Simulation summary

Crystal & Space group & Case & Method & Remark & Defect formation energy [eV] \\
\hline
Sc2InN & R-3m, #166 & neutral scandium vacancy defect, supercell size: 28 atoms, reference: pure elements & r²SCAN & - & 3.26 \\
Ga2Al5PAs6 & Cm & neutral Al vacancy (site 4 of 5), 28-atom cell, from the pure elements & HSE06 & doubtful: it includes the strain energy of another functional's geometry & 5.24 \\
ScZn2SbO6 & R3, #146 & neutral zinc vacancy defect (site 2 of 2), supercell size: 40 atoms, reference: pure elements & MS1 & doubtful: it includes the strain energy of another functional's geometry & 5.27 \\
SnGe7Si4 & Pm, #6 & neutral germanium vacancy defect (site 4 of 7), supercell size: 24 atoms, reference: pure elements & TPSS & doubtful: it includes the strain energy of another functional's geometry & 2.32 \\
RuRh2NiAl4 & Amm2 & neutral Ni-on-Rh antisite (site 1 of 2), 32-atom cell, from the pure elements & TM & doubtful: it includes the strain energy of another functional's geometry & 1.22 \\
CrIr5 & Amm2 & neutral Ir vacancy (site 2 of 5), 36-atom cell, Cr-rich & PET-OMat-S (machine-learned potential) & - & 1.64 \\
AgZn5Ga4 & R-3m, #166 & neutral nitrogen interstitial defect, supercell size: 40 atoms, reference: pure elements & r²SCAN+SOC & doubtful: it includes the strain energy of another functional's geometry & 0.90 \\
In3GaAs3Sb & R3m, #160 & neutral gallium vacancy defect, supercell size: 32 atoms, reference: pure elements & MS-PBEl & doubtful: it includes the strain energy of another functional's geometry & 2.38 \\
Ba2SrPd9 & C2/m & neutral Sr interstitial, 36-atom cell, from the pure elements & HSE06 & doubtful: it includes the strain energy of another functional's geometry & 0.70 \\
Mo2Se3Te & Pm & neutral Se-on-Te antisite, 24-atom cell, from the pure elements & HSE06+D3(BJ) & doubtful: it includes the strain energy of another functional's geometry & -0.07 \\
Ga8AsSb7 & P2 & neutral As-on-Ga antisite (site 2 of 4), 32-atom cell, from the pure elements & r²SCAN & - & 1.74 \\
BeHg6Te7 & R3, #146 & neutral tellurium vacancy defect (site 2 of 3), supercell size: 28 atoms, reference: pure elements & r²SCAN & doubtful: it includes the strain energy of another functional's geometry & 1.80 \\
TiRh5As & P4/mmm, #123 & neutral arsenic vacancy defect, supercell size: 28 atoms, reference: pure elements & PBEsol & - & 4.06 \\
Mg2Cd3S5 & R3m, #160 & neutral magnesium vacancy defect (site 1 of 2), supercell size: 30 atoms, reference: pure elements & PET-OMat-S (machine-learned potential) & - & 5.56 \\
SrHfP2O8 & C2/m & neutral O vacancy (site 1 of 3), 36-atom cell, from the pure elements & PBEsol & - & 4.65 \\
CdZnSe2 & I-42d, #122 & neutral cadmium-on-zinc antisite, supercell size: 32 atoms, reference: pure elements & SevenNet-0 (machine-learned potential) & - & 0.25 \\
Cd6SSe2Te3 & C222, #21 & neutral selenium vacancy defect, supercell size: 24 atoms, reference: pure elements & HSE06 & doubtful: it includes the strain energy of another functional's geometry & 2.90 \\
Na2AgSbCl6 & R3, #146 & neutral sodium vacancy defect (site 1 of 2), supercell size: 40 atoms, reference: pure elements & optB88-vdW & doubtful: it includes the strain energy of another functional's geometry & 3.82 \\
Tl2Sn2S3 & C2/c, #15 & neutral tin-on-thallium antisite, supercell size: 28 atoms, reference: pure elements & r²SCAN+SOC & doubtful: it includes the strain energy of another functional's geometry & 0.76 \\
BiSb2GaTe6 & Cm, #8 & neutral tellurium vacancy defect (site 5 of 6), supercell size: 30 atoms, reference: pure elements & r²SCAN+rVV10 & doubtful: it includes the strain energy of another functional's geometry & 1.21 \\
La2PdZn4Ga3 & P-4m2, #115 & neutral lanthanum vacancy defect, supercell size: 30 atoms, reference: pure elements & r²SCAN+SOC & doubtful: it includes the strain energy of another functional's geometry & 4.19 \\
In2GaBP4 & Pm, #6 & neutral phosphorus vacancy defect (site 4 of 4), supercell size: 32 atoms, reference: pure elements & LDA & doubtful: it includes the strain energy of another functional's geometry & 1.60 \\
La3Sb2S & P-3m1 & neutral S vacancy, 24-atom cell, from the pure elements & MS-PBEl & doubtful: it includes the strain energy of another functional's geometry & 4.69 \\
MgNi2In & P4/mmm, #123 & neutral magnesium-on-nickel antisite, supercell size: 32 atoms, reference: pure elements & r²SCAN-L & doubtful: it includes the strain energy of another functional's geometry & 0.74 \\
NaGaGeO4 & I-4 & neutral O interstitial, 35-atom cell, from the pure elements & SevenNet-0 (machine-learned potential) & - & 1.61 \\
Ni6In2N & Fm-3m, #225 & neutral nitrogen vacancy defect, supercell size: 36 atoms, reference: pure elements & r²SCAN+rVV10 & - & 0.78 \\
Ba2LaFeO6 & Fm-3m & neutral Ba vacancy, 30-atom cell, from the pure elements & HSE06 & not the ground state; doubtful: it includes the strain energy of another functional's geometry & 9.43 \\
In2GaBAs4 & Pmm2, #25 & neutral gallium-on-boron antisite, supercell size: 32 atoms, reference: pure elements & BEEF-vdW & doubtful: it includes the strain energy of another functional's geometry & -1.55 \\
ScAu4Zn2Al & R-3m & neutral Au-on-Sc antisite, 32-atom cell, from the pure elements & PET-OMAD-S (machine-learned potential) & - & 2.10 \\
NaBiHf2O6 & R3, #146 & neutral oxygen vacancy defect (2-fold site), supercell size: 40 atoms, reference: pure elements & r²SCAN+rVV10 & - & 5.55 \\
VPd4Cu3 & Pmma & neutral V-on-Pd antisite (site 1 of 2), 32-atom cell, from the pure elements & PBEsol & doubtful: the cells may be in different spin or electronic states, so their differences needn't come from the stated change & 0.75 \\
Sc2RhIn8 & P4/mmm, #123 & neutral indium vacancy defect (site 2 of 3), supercell size: 33 atoms, reference: pure elements & r²SCAN+rVV10 & - & 0.97 \\